With r2SCAN+U, we obtain for CrO (Cccm) a CBM effective mass of 1.20 m_e.
With r2SCAN+rVV10, we obtain for PCl3 (Pnma) a CBM effective mass of 2.60 m_e.
Calculations on LiTiPdGa (F-43m) with DFT-r2SCAN yield a CBM effective mass of 2.30 m_e.
With r2SCAN+rVV10, we obtain for Ca₆Bi₃As (P2₁/c) a CBM effective mass of 0.17 m_e.
With r2SCAN+rVV10, we obtain for Cs₂AgPmCl₆ (Fm-3m) a CBM effective mass of 3.90 m_e.
Calculations on C₇H₈Br₂ (P-1) with r2SCAN+rVV10 yield a CBM effective mass of 3.10 m_e.
Calculations on C₁₄H₂₆MnO₂₀S₂ (P-1) with r2SCAN+U+rVV10 yield a CBM effective mass of 4.40 m_e.
With r2SCAN+U+rVV10, we obtain for Ni(SO₄)₂ (C2/m) a CBM effective mass of 10.00 m_e.
With r2SCAN+rVV10, we obtain for Ba₂ZrOSe₃ (Immm) a CBM effective mass of 0.58 m_e.
Calculations on Rb₃LiS₂ (Ibam) with r2SCAN+rVV10 yield a CBM effective mass of 0.38 m_e.
Calculations on C₃H₆N₁₀O (P2₁/c) with r2SCAN+rVV10 yield a CBM effective mass of 9.30 m_e.
With DFT-r2SCAN, we obtain for YSeF (P-6m2) a CBM effective mass of 0.35 m_e.
Calculations on Ba₂ZnAs₂ (Ibam) with r2SCAN+rVV10 yield a CBM effective mass of 0.55 m_e.
With DFT-r2SCAN, we obtain for K₂Li₂PbO₄ (C2/m) a CBM effective mass of 0.51 m_e.
With r2SCAN+rVV10, we obtain for Rb₂NaBr₃ (C2/c) a CBM effective mass of 0.38 m_e.
Calculations on Rb2MgBe2Se4 (C2/m) with DFT-r2SCAN yield a CBM effective mass of 0.46 m_e.
With DFT-r2SCAN, we obtain for AlCr₅S₈ (F-43m) a CBM effective mass of 0.61 m_e.
Calculations on K₃YU₂Te₆ (C2/m) with r2SCAN+rVV10 yield a CBM effective mass of 0.42 m_e.
Calculations on Rb₂LiAlSb₂ (Ibam) with r2SCAN+rVV10 yield a CBM effective mass of 0.72 m_e.
Calculations on Y4Al4O11 (Pm) with DFT-r2SCAN yield a CBM effective mass of 2.20 m_e.
With DFT-r2SCAN, we obtain for Ca₂Ga₂GeO₇ (P2₁) a CBM effective mass of 0.41 m_e.
Calculations on HgScCl₃ (R-3) with r2SCAN+rVV10 yield a CBM effective mass of 4.10 m_e.
With r2SCAN+rVV10, we obtain for C6H7NO2 (P-1) a CBM effective mass of 3.10 m_e.
Calculations on C₁₆H₁₃NO₂ (P-1) with r2SCAN+rVV10 yield a CBM effective mass of 4.80 m_e.